Crystal  Symmetry  System  Method  Remark  Result
Y4C5  Pmc21  -  r²SCAN  -  elongation of the equilibrium crystal shape 1.2; flatness of the equilibrium crystal shape 1.29; surface area fraction of the dominant form on the equilibrium crystal shape 42 %; surface energy weighted by Wulff facet area fractions 1.23 J m⁻²; E<sub>form</sub> (5 nm NP) -0.309 eV per atom; degree of sphericity of the equilibrium crystal habit 0.90
Ni<sub>7</sub>CoSi<sub>8</sub>(-111) slab  P-1  -  RPBE  on (−111), next to Ni and Si  dissociative adsorption barrier of gas-phase N<sub>2</sub> (RPBE) 2.34 eV; activation barrier E<sub>a</sub> for N<sub>2</sub>(ads) dissociation calculated with the RPBE functional 2.64 eV; N<sub>2</sub> dissociation TS energy (RPBE) 2.341 eV; RPBE energy of N<sub>2</sub> fragments coadsorbed on neighboring sites 0.57 eV
Ti<sub>2</sub>HfGe(131) slab  Cmcm  slab: large  r²SCAN  -  energy of hydrogen adsorption with the regularized-restored SCAN (r²SCAN) functional -1.25 eV
AlHfFe<sub>2</sub>  Fm-3m  -  r²SCAN  -  computed energy gap 0.0 eV
Mn<sub>2</sub>BaP<sub>2</sub>  I4/mmm  -  HSE06  -  computed E<sub>g</sub> (direct) 1.22 eV
TlZr<sub>3</sub>S  Cmcm  -  r²SCAN  -  mass density 7.97 g/cm^3; ΔE vs. competing phases 9 meV/atom; cohesive energy E<sub>c</sub> 5.27 eV per atom; N(E<sub>F</sub>) 0.66 per eV per atom
Ti3Se2S4  P3m1  (0001) surface  r2SCAN+D4  -  E<sub>surf</sub> 0.1 J m⁻²
Ba<sub>3</sub>SiO<sub>5</sub>  I4/mcm  -  HSE06  -  magnetization M 0.0 μB/atom
CuSc<sub>3</sub>Si<sub>2</sub>(013) slab  Pnma  -  r2SCAN+rVV10  -  E<sub>surf</sub> 1.5 J m⁻²
InGeSe<sub>3</sub>  R-3  -  vdW-DF3-opt2  -  magnetization M 0.0 μB/atom
BaCu3Si2  Cmcm  -  r²SCAN  -  mean atomic volume 17 Å3/atom
C40 CrSi2  P6222  -  r2SCANh  -  magnetization M 0.0 μB/atom
BeMgGe<sub>2</sub>As<sub>4</sub>  I-4  -  r²SCAN  -  mean atomic volume 22 Å3/atom
Al<sub>2</sub>In<sub>3</sub>Ba<sub>3</sub>  Cmcm  -  r²SCAN  -  shear modulus 20 GPa; tensile modulus 50 GPa
MgZn4Se5  P3m1  -  r²SCAN  -  computed E<sub>g</sub> (direct) 1.99 eV
In<sub>2</sub>TeS<sub>2</sub>  I4<sub>1</sub>md  -  r²SCAN  -  mass density 4.34 g/cm^3; ΔE vs. competing phases 17 meV/atom; cohesive energy E<sub>c</sub> 3.24 eV per atom
Hg<sub>3</sub>SeS<sub>2</sub>  Cc  -  r²SCAN  -  enthalpy of formation -0.2 eV per atom
RbNaTiO3  C2/c  -  DD-r2SCANH with spin-orbit coupling  -  difference between the lowest direct and fundamental band gaps (E<sub>dir</sub> − E<sub>g</sub>) in DD-r2SCANH 0.07 eV
AuCu II(001) slab  -  sites: 1  RPA, on RPBE's structures  -  RPA adsorption energy of CO -0.49 eV
Ta6Cr3Co3C2  Imm2  -  r²SCAN  -  bulk modulus B 223 GPa
Pt<sub>5</sub>K(20-21) slab  P6/mmm  -  r²SCAN  -  electron work function 4.3 eV
InRb  R-3m  -  r²SCAN  -  enthalpy of formation -0.2 eV per atom
Bi<sub>2</sub>Ca<sub>2</sub>Te<sub>5</sub>  P-3m1  -  r2SCAN+rVV10  -  enthalpy of formation -1.0 eV per atom
NbTaO<sub>5</sub>  Pnma  -  HSE06  -  computed E<sub>g</sub> (direct) 3.99 eV; computed E<sub>gap</sub> with SO coupling 3.97 eV; mass density 4.73 g/cm^3; ΔE vs. competing phases 60 meV/atom
Ga<sub>9</sub>Ni<sub>13</sub>(11-2) slab  C2/m  treated as non-magnetic  r²SCAN  -  E<sub>surf</sub> 1.9 J m⁻²
Sb2TeS2  Pnma  -  r2SCAN+rVV10  -  shear modulus 16 GPa; tensile modulus 41 GPa
Sr<sub>2</sub>NaIO<sub>6</sub>  P2<sub>1</sub>/c  -  HSE06  -  computed E<sub>g</sub> (direct) 4.97 eV
CuPdHf  I4mm  -  r²SCAN  -  enthalpy of formation -0.5 eV per atom
AuTh<sub>2</sub>  I4/mcm  -  r2SCAN+rVV10  -  enthalpy of formation -0.4 eV per atom
W<sub>8</sub>Sc<sub>7</sub>CoSr<sub>16</sub>O<sub>48</sub>  P1  -  r2SCAN+U  -  mass density 6.44 g/cm^3; ΔE vs. competing phases 2 meV/atom
AlIrSr<sub>2</sub>  R3m  -  r²SCAN  -  magnetization M 0.0 μB/atom
GaNiZr  P-62m  -  r2SCAN+rVV10  -  surface energy of the most stable facet and termination 2.12 J m⁻²